DFT results

When Sr₆SSe₃Te₂ (C2/m, no. 12) is calculated with PET-OMAD-S (machine-learned potential) (remark: without LO-TO splitting), the top zone-centre optical mode is 186 cm-1.
When TaMoIrPt (Pmmm) is calculated with r2SCAN meta-GGA, the volume per atom is 15.4 Å^3/atom.
When BaIrSiO₆ (P312, no. 149) (-1% uniaxial strain along [11-20]) is calculated with DFT (PBEsol) (remark: doubtful), the lowest zone-center optical phonon frequency (negative if imaginary) is 83.00 cm-1.
We ran DFT (PBEsol) on Mg₂TiGeO₆ (C2/m, no. 12) and found that its formation energy per atom is -2.51 eV atom⁻¹.
We ran DFT (PBEsol) on Cd₂STe (Pmn2₁, no. 31) (at 0.5 GPa) and found that its lowest zone-center optical phonon frequency (negative if imaginary) is 30.49 cm-1.
When Ti2CoPb (F-43m) (on the lattice of Ti2CoAl) is calculated with DFT-LDA, the average DOS within approximately ±0.2 eV of the Fermi level is 0.699 states/eV per atom, the average band velocity magnitude at E_F is 1.570 10⁵ m/s, the spin polarization around the Fermi energy is 2.92 % and the highest spin magnetic moment among all atomic sites is 1.650 μ_B.
When B₃N₂P (Imm2, no. 44) (+1.2% biaxial strain in the (100) plane) is calculated with AM05, the strain energy per atom is 4.813 meV/atom and the half-trace of the in-plane stress tensor (compression negative) is 8.557 GPa.
We ran DFT (PBEsol) on Ca₅STe₄ (I4̄m2, no. 119) (remark: doubtful: the cell is unstable against strain in DFT) and found that its elastic modulus C11 is 41.08 GPa, its elastic modulus C12 is 52.50 GPa, its elastic modulus C13 is 22.11 GPa, its elastic modulus C33 is 16.65 GPa and its elastic modulus C44 is 2.05 GPa.